Computed values

* Hg8Sb3O4F15 [P-1]: r²SCAN with independent particles and HSE06's gap, where absorption reaches 1 per μm (remark: by direct transitions alone, 0.12 eV above the indirect gap) photon energy at which the absorption coefficient reaches 1 μm⁻¹ 3.30 eV
* HoZnSiH [P4/nmm]: DFT (r2SCAN) calculated density 7.48 g/cm³, N(E_F) 0.082 per eV per atom
* KLaWH9 [P-6m2]: DFT (r2SCAN) volume per atom 11.8 Å³ per atom
* AgGaI4 [I-4]: G₀W₀@r²SCAN (with r²SCAN's spin-orbit coupling added) calculated lowest direct energy gap at the G0W0 level including spin–orbit interaction 3.75 eV, calculated energy difference between the lowest direct and fundamental quasiparticle gaps (G₀W₀ including spin–orbit coupling) 0.00 eV
* brucite Mg(OH)2 [P-3m1]: r²SCAN+rVV10 net magnetization 0.00 μ_B/atom
* BaCaCdBiAs [Cmc21]: r²SCAN with spin-orbit coupling r²SCAN spin-splitting energy ΔE at the VBM 73 meV, Rashba spin-orbit coupling strength at the top of the valence band in r2SCAN 2.12 eV Å, r2SCAN share of the spin texture along one axis near the VBM 96 %, overall weight of one spin axis in the VB-edge spin texture with the r2SCAN meta-GGA 90 %, CBM spin splitting (r2SCAN) 137 meV
* CsCaTaO4 [R-3]: DFT (r2SCAN) volume per atom 21.3 Å³ per atom
* CsInF4 [P4/mmm]: DD-r²SCANH with spin-orbit coupling E_g^dir − E_g (DD-r2SCANH) 0.85 eV
* Ti3CdB4 [P-6m2]: DFT (r2SCAN) net magnetization 0.00 μ_B/atom
* LiCuO2 [P21/c]: G0W0 with the Wannier-Mott model (from r²SCAN) G0W0-BSE energy of the first direct exciton 1.68 eV
* HgCdSiTe4 [P-421m]: r²SCAN+rVV10 calculated density 5.99 g/cm³, cohesive energy (E_coh) 2.64 eV/atom
* AgCO2 [P21/c]: r²SCAN+rVV10 calculated energy band gap 2.69 eV
* ScIn(BO3)2 [R-3]: DFT (r2SCAN) maximum eigenvalue of the hole effective-mass tensor 2.97 m₀, energy separation between the highest and second-highest valence bands at the VBM k-point 0.54 eV, minimum interband spacing to the next-higher band over near-edge electron states 0.59 eV, minimum splitting between the top two valence bands near the VBM 0.28 eV, absolute CBM offset between spin channels 0.00 eV, splitting between the spin-up and spin-down valence band maxima 0.00 eV
* Sr3Sc2O5I2 [I4/mmm]: DD-r²SCANH with spin-orbit coupling E_g^dir − E_g (DD-r2SCANH) 0.00 eV
* Cs2LiPS4 [C2/c]: DD-r²SCANH with spin-orbit coupling calculated energy band gap 5.27 eV
* BaBiN [Pmmn]: r²SCAN+rVV10 volume per atom 25.8 Å³ per atom